Computed values

compound & space group & functional & remark & result \\
\hline
Cs$_3$Bi$_2$ScS$_6$ & C2/m & r²SCAN+rVV10 shifted to the HSE06 gap & - & n(589 nm, E ⊥ ab) 2.62; refractive index n along [100] at λ = 589 nm 2.98; RI at 589 nm (along b) 2.98 \\
Cs$_2$Ag$_2$Ni(SCN)$_6$·2H$_2$O & P2$_1$/c & r²SCAN+rVV10 & - & Cs 5p electron count per atom (filled states) 6.0; centre of gravity of the occupied Cs 5p states with respect to the top of the valence band -7.55 eV; Ag 4d electron count per atom (filled states) 9.9; centre of gravity of the occupied Ag 4d states with respect to the top of the valence band -2.69 eV; Ni 3d electron count per atom (filled states) 8.2; centre of gravity of the occupied Ni 3d states with respect to the top of the valence band -2.08 eV \\
Sr$_3$Au$_9$Ge$_2$ & Pnnm & r²SCAN & - & volume per atom 21.6 Å³ per atom \\
NaTmP$_2$O$_7$ & C2 & r²SCAN & 4f levels left out & hull distance 18 meV atom⁻¹; mass per unit volume 4.36 g/cc \\
CsInF$_4$·2H$_2$O & C2/c & r²SCAN & - & band gap pressure coefficient 61.8 meV/GPa; calculated bandgap volume deformation potential α$_V$ -1.47 eV; calculated a$_V$ (lowest direct gap) -1.63 eV; bulk modulus B 23.8 GPa \\
Ba$_2$NiZn$_2$ & R$\bar{3}$m & r²SCAN & - & volume per atom 30.2 Å³ per atom \\
Ni$_5$Ga$_2$Si & I4/mmm & r²SCAN & - & Re(ε) at 633 nm -8.9; absorptive part ε$_2$ of the complex permittivity for 633 nm light 18 \\
BaAuSnTe$_3$ & P2$_1$/m & r²SCAN+rVV10 & - & mean Ba Bader volume 28.6 Å³; mean Au Bader volume 23.7 Å³; mean Sn Bader volume 23.3 Å³; mean Te Bader volume 41.4 Å³ \\